Calculations on tetragonal MoPt12In3 intermetallic (space group #123) with GGA-PBEsol yield a density of states within about 0.4 eV of the Fermi level of 0.608 states/eV per atom.